Calculated properties

Formula; Space group; Case; Method; Remark; Result
AlTa4S8; F-43m; vanadium atom occupying a Ta lattice site, with 25% vanadium; r2SCAN; -; density of states within about 0.4 eV of the Fermi energy 0.435 states/eV per atom
Sb3Te2; R-3m; -; r²SCAN-L; -; density of states within about 0.4 eV of the Fermi energy 0.523 states/eV per atom
GaPd2Mg; P4/mmm; neutral interstitial H atom, supercell size: 32 atoms; optB86b-vdW; -; density of states within about 0.4 eV of the Fermi energy 0.345 states/eV per atom
ZnFeZr6; C2/m; neutral Zn-on-Zr antisite (13-fold site), supercell size: 32 atoms; HISS; -; "density of states within about 0.4 eV of the Fermi energy 0.684 states/eV per atom; spin polarization near the Fermi level 4.80 %; net μ_spin per cell 7.814 μB; highest spin moment of any atom 2.913 μB"
ZrCo2Si2; I4/mmm; -; TM; -; density of states within about 0.4 eV of the Fermi energy 0.537 states/eV per atom
HgCs2F5; P4/mmm; Zn atom occupying a Hg lattice site, 1 in every 4 substituted; r²SCAN+D3(BJ)-ATM+SOC; -; density of states within about 0.4 eV of the Fermi energy 0.440 states/eV per atom
Al5Cu3Ir2; C2/m; Ag atom occupying a Cu lattice site (10-fold site), 1 in every 12 substituted; PBEsol; -; density of states within about 0.4 eV of the Fermi energy 0.309 states/eV per atom
Ga3PtRu2; P4/mmm; Mn atom occupying a Ru lattice site, 1 in every 8 substituted; PBEsol; -; "density of states within about 0.4 eV of the Fermi energy 0.415 states/eV per atom; spin polarization near the Fermi level -15.88 %; net μ_spin per cell 3.158 μB; highest spin moment of any atom 2.874 μB"
SrRh2P2; I4/mmm; neutral Sr vacancy, 25-atom cell; r2SCAN; -; density of states within about 0.4 eV of the Fermi energy 0.582 states/eV per atom
TiS; P6_3/mmc; Sc atom occupying a Ti lattice site, 1 in every 18 substituted; r2SCAN; -; density of states within about 0.4 eV of the Fermi energy 0.630 states/eV per atom
GeSi7C7Sn; P3m1; In substituting for Si (site 4 of 7), 1 in 21; r²SCAN-L; -; density of states within about 0.4 eV of the Fermi energy 0.066 states/eV per atom
InPd4Sr; F-43m; K atom occupying a Sr lattice site, with 25% potassium; WC; doubtful; density of states within about 0.4 eV of the Fermi energy 0.476 states/eV per atom
BiPdS; P2_13; -; optB88-vdW; -; density of states within about 0.4 eV of the Fermi energy 0.414 states/eV per atom
Ba2Pd4As2BiSb; Cmcm; -; MS-PBEl; -; density of states within about 0.4 eV of the Fermi energy 0.422 states/eV per atom
Nb2SnPtS8; -; sheet; r²SCAN+SOC; -; density of states within about 0.4 eV of the Fermi energy 0.309 states/eV per atom
AlCu2Pt4Ru; P4/mmm; neutral Ru-on-Pt antisite, supercell size: 32 atoms; r2SCAN; -; density of states within about 0.4 eV of the Fermi energy 0.832 states/eV per atom
TiCu2Al; Fm-3m; Ga substituting for Ti, 1 in 8; r2SCAN; -; density of states within about 0.4 eV of the Fermi energy 0.387 states/eV per atom
WNi3; Pm-3m; -; vdW-DF2; -; "density of states within about 0.4 eV of the Fermi energy 1.496 states/eV per atom; spin polarization near the Fermi level 19.69 %; highest spin moment of any atom 0.641 μB"
WTi2C2; R3m; Hf atom occupying a Ti lattice site (3-fold site), 1 in every 14 substituted; HSE06; -; density of states within about 0.4 eV of the Fermi energy 0.184 states/eV per atom
In5Ba3; P6_3/mmc; neutral Ba-site vacancy (14-fold site), supercell size: 32 atoms; TM; -; density of states within about 0.4 eV of the Fermi energy 0.586 states/eV per atom
Ni4Co3W; I4/mmm; neutral W-site vacancy, supercell size: 32 atoms; PBEsol; -; "density of states within about 0.4 eV of the Fermi energy 1.192 states/eV per atom; spin polarization near the Fermi level -41.16 %; net μ_spin per cell 20.08 μB; highest spin moment of any atom 1.733 μB"
Zn2CoMn; P4mm; -; r2SCAN; -; "density of states within about 0.4 eV of the Fermi energy 0.506 states/eV per atom; spin polarization near the Fermi level -22.76 %; highest spin moment of any atom 3.824 μB"
SnIn2CuAu2; P-4m2; Pb atom occupying an In lattice site (4-fold site), 1 in every 8 substituted; PBEsol; -; density of states within about 0.4 eV of the Fermi energy 0.375 states/eV per atom
Co2PtNi; P4/mmm; -; r²SCAN+rVV10; -; "density of states within about 0.4 eV of the Fermi energy 0.788 states/eV per atom; spin polarization near the Fermi level -65.19 %; highest spin moment of any atom 2.088 μB"